CsCuSe2 in Pmmm, (011) surface / r2SCAN / WF: 4.12 eV
tetragonal Fe5Al2B in I4/mcm, (321) slab / r2SCAN / WF: 4.39 eV
orthorhombic Ca2AuN in Cmcm, (010) slab / r2SCAN / WF: 3.99 eV
Co2Al5 in P63/mmc, (10-10) surface, no spin / r2SCAN / WF: 4.37 eV
Fe5Co4Ge in C2/m, (101) surface / r2SCAN / WF: 4.83 eV
tetragonal Fe5SiB2 in I4/mcm, (102) slab / r2SCAN / WF: 4.67 eV
hexagonal Zr5Sn3Si in P63/mcm, (0001) slab / r²SCAN+rVV10 / WF: 3.53 eV
monoclinic Zr2RuGa3 in Cm, (010) slab / r2SCAN / WF: 4.09 eV
orthorhombic Lu3Sb2Se in Immm, (010) slab / r2SCAN / WF: 3.17 eV
Ti2TaC2 in C2/c, (10-1) surface / r2SCAN / WF: 3.92 eV
hexagonal ScCu3Al2 in P63/mmc, (10-14) slab / r2SCAN / WF: 4.06 eV
tetragonal BiZr2O2 in I4/mmm, (102) slab / r2SCAN / WF: 3.63 eV
Tb2Rh6Si in Fm-3m, (311) surface / r2SCAN / WF: 4.11 eV
orthorhombic Sc3Ni3Zn in Cmcm, (112) slab, non-spin-polarized / r2SCAN / WF: 3.56 eV
orthorhombic Er3Cu4Ge4 in Immm, (011) slab / r2SCAN / WF: 3.87 eV
tetragonal HfNi2Si3 in I4/mmm, (118) slab, non-spin-polarized / r2SCAN / WF: 4.71 eV
Hf2Ta2Al3 in P6/mmm, (11-21) surface / r2SCAN / WF: 4.24 eV
Tm2Hg in I4/mmm, (103) surface / r²SCAN+rVV10 / WF: 3.67 eV
ErFe4B in P6/mmm, (11-22) surface / r2SCAN / WF: 3.82 eV
monoclinic Cr3Rh7 in C2/m, (100) slab / r2SCAN / WF: 4.30 eV
rhombohedral BiSn3Te4 in R-3m, (01-12) slab / r²SCAN+rVV10 / WF: 4.02 eV
monoclinic Ac5Pd2O12 in C2/m, (11-2) slab / r2SCAN / WF: 4.94 eV
cubic Hf6In2N in Fm-3m, (111) slab / r2SCAN / WF: 4.38 eV
La4MgTi3O12 in P-1, (1-10) surface / r2SCAN / WF: 2.92 eV
YNi3Si2 in Imma, (211) surface, no spin / r2SCAN / WF: 4.30 eV
rhombohedral La2Ga2Se in R-3m, (01-18) slab / r²SCAN+D4 / WF: 3.27 eV
tetragonal PrPd4Sb2 in P42/mnm, (100) slab / r2SCAN / WF: 3.21 eV
monoclinic Sc8RuAg2 in C2/m, (001) slab / r2SCAN / WF: 3.42 eV
FeSn2 in P6222, (10-11) surface / r2SCAN / WF: 4.31 eV
orthorhombic Hg2In5Te2 in Cmce, (010) slab / r²SCAN+rVV10 / WF: 4.05 eV
tetragonal Zr4Ga5 in I4/mmm, (101) slab / r2SCAN / WF: 4.00 eV
orthorhombic CeSc2S4 in Cmcm, (023) slab / r2SCAN / WF: 3.96 eV